First-principles data

BiMoSb in I4/mmm, +1.5% biaxial strain in the (001) plane, other dimensions held by rVV10 => mean density of states in a window of roughly ±0.2 eV centred on E_F 0.592 states/eV per atom, energy relative to the unstrained structure 5.052 meV atom⁻¹, ⟨σ_∥⟩ (tension positive) 2.017 GPa
AlIn5Ir4Ni2 in I4/mmm by r2SCAN-L => average volume per atom 16.0 A^3/atom
BrMgSbSe2 in C2/m by HSE06 => enthalpy of formation -0.93 eV per atom
C3W4 in I4/mmm by MACE-MPA-0 (machine-learned potential) (remark: without LO-TO splitting) => highest Γ-point phonon frequency 616 cm-1
C7Ge5Ti2 in R3m by GGA-PBEsol => enthalpy of formation 0.28 eV per atom
Mg6O3SSe2 in P1, at 3 GPa by HSE06 => calculated lowest direct bandgap 3.922 eV
CuMgPdSc in F-43m by HSE06 => lowest optical-branch frequency at the BZ center (negative for an imaginary mode) 89.94 cm-1
Ta2V3 in Fmmm by MACE-MPA-0 (machine-learned potential) => Voigt–Reuss–Hill shear modulus 56.15 GPa, Young's modulus (Voigt–Reuss–Hill average) 153.8 GPa, Voigt-Reuss-Hill Poisson ratio ν_VRH 0.369, longitudinal sound speed in the polycrystalline material 4.970 km/s, polycrystalline shear wave velocity 2.263 km/s, Debye temperature from elastic constants 304.0 K
AlCTi2 in R-3m by r²SCAN => bulk resistivity at room temperature 14.5 uOhm cm; vs experimental value: AlCTi2 (211 MAX phase, P63/mmc): resistivity 36 μΩ cm (300 K)
Al8AsP7 in R3m by GGA-PBEsol => static k value 10.6
NiOZr3 in Cmcm by HSE06 (remark: without LO-TO splitting) => highest Γ-point phonon frequency 432 cm-1
B4Zr3 in Immm by GGA-PBEsol => lowest optical-branch frequency at the BZ center (negative for an imaginary mode) 190.3 cm-1